DFT results

Task: estimate the DFT-r2SCAN result for W3Lu2O12 (#15) (remark: without LO-TO splitting).
Answer: ω_max(Γ) 952 cm-1

Task: estimate the r²SCAN+U result for Ta2MoO6 (P-31m) (remark: without LO-TO splitting).
Answer: ω_max(Γ) 714 cm-1

Task: estimate the DFT-r2SCAN result for HfAg2BaF8 (#10) (remark: has imaginary modes; without LO-TO splitting).
Answer: ω_max(Γ) 574 cm-1

Task: estimate the DFT-r2SCAN result for Tm2Si2O7 (#12) (remark: without LO-TO splitting).
Answer: ω_max(Γ) 1100 cm-1

Task: estimate the DFT-r2SCAN result for InTaO3 (C2/m) (remark: without LO-TO splitting).
Answer: ω_max(Γ) 924 cm-1

Task: estimate the r²SCAN+rVV10 result for GaAgTeSe (#9) (remark: without LO-TO splitting).
Answer: ω_max(Γ) 235 cm-1

Q: What does DFT-r2SCAN give for AuLaGe (#186) (remark: without LO-TO splitting)?
A: The ω_max(Γ) is 184 cm-1.

Task: estimate the r²SCAN+U result for Cr2Zn2O7 (#15) (remark: without LO-TO splitting).
Answer: ω_max(Γ) 943 cm-1

Task: estimate the r²SCAN+U result for VNa2OF4 (#15) (remark: without LO-TO splitting).
Answer: ω_max(Γ) 1031 cm-1

Task: estimate the DFT-r2SCAN result for Sr2Ag2RuO6 (C2/m) (remark: has imaginary modes; without LO-TO splitting).
Answer: ω_max(Γ) 641 cm-1

Q: What does DFT-r2SCAN give for GaTaO4 (Cmmm) (remark: without LO-TO splitting)?
A: The ω_max(Γ) is 838 cm-1.

Task: estimate the r²SCAN+U+rVV10 result for NH4WCl6 (#15) (remark: has imaginary modes; without LO-TO splitting).
Answer: ω_max(Γ) 3449 cm-1

Task: estimate the r²SCAN+U result for TiCrF6 (#2) (remark: without LO-TO splitting).
Answer: ω_max(Γ) 606 cm-1

Q: What does r²SCAN+rVV10 give for CsBaVS4 (Pnma) (remark: without LO-TO splitting)?
A: The ω_max(Γ) is 527 cm-1.

Task: estimate the r²SCAN+U result for orthorhombic FeYO3 (remark: without LO-TO splitting).
Answer: ω_max(Γ) 649 cm-1

Task: estimate the DFT-r2SCAN result for Pd2YSi2 (#139) (remark: without LO-TO splitting).
Answer: ω_max(Γ) 438 cm-1

Q: What does DFT-r2SCAN give for Mo5B2P (#140) (remark: without LO-TO splitting)?
A: The ω_max(Γ) is 605 cm-1.

Task: estimate the r²SCAN+rVV10 result for BaGeTe2 (#15) (remark: without LO-TO splitting).
Answer: ω_max(Γ) 164 cm-1

Q: What does DFT-r2SCAN give for Rb2GeSi3O9 (#176) (remark: without LO-TO splitting)?
A: The ω_max(Γ) is 1181 cm-1.

Task: estimate the DFT-r2SCAN result for Al2BaSb2O7 (#155) (remark: without LO-TO splitting).
Answer: ω_max(Γ) 995 cm-1

Q: What does r²SCAN+rVV10 give for Zn3CdTe4 (#215) (remark: without LO-TO splitting)?
A: The ω_max(Γ) is 177 cm-1.

Task: estimate the r²SCAN+rVV10 result for 6H hexagonal perovskite MgRbCl3 (remark: without LO-TO splitting).
Answer: ω_max(Γ) 365 cm-1

Task: estimate the DFT-r2SCAN result for eitelite Na2MgC2O6 (remark: without LO-TO splitting).
Answer: ω_max(Γ) 1450 cm-1

Q: What does DFT-r2SCAN give for PtCuBa3O6 (#15) (remark: without LO-TO splitting)?
A: The ω_max(Γ) is 589 cm-1.

Task: estimate the DFT-r2SCAN result for Ir2SrGe2 (#139) (remark: without LO-TO splitting).
Answer: ω_max(Γ) 245 cm-1

Q: What does DFT-r2SCAN give for Sr7H12Br2 (P-6) (remark: without LO-TO splitting)?
A: The ω_max(Γ) is 1068 cm-1.

Task: estimate the DFT-r2SCAN result for TaBaS3 (#194) (remark: has imaginary modes; without LO-TO splitting).
Answer: ω_max(Γ) 393 cm-1

Task: estimate the r²SCAN+U result for kanonaite (AlMnSiO5) (remark: without LO-TO splitting).
Answer: ω_max(Γ) 1053 cm-1

Q: What does DFT-r2SCAN give for SnNb3P6O24 (#146) (remark: has imaginary modes; without LO-TO splitting)?
A: The ω_max(Γ) is 1244 cm-1.

Q: What does DFT-r2SCAN give for YSiO (#166) (remark: without LO-TO splitting)?
A: The ω_max(Γ) is 452 cm-1.

Task: estimate the DFT-r2SCAN result for ZnCd2O3 (#44) (remark: without LO-TO splitting).
Answer: ω_max(Γ) 516 cm-1

Task: estimate the DFT-r2SCAN result for Na2Mg(SeO4)2·2H2O (P-1) (remark: without LO-TO splitting).
Answer: ω_max(Γ) 3432 cm-1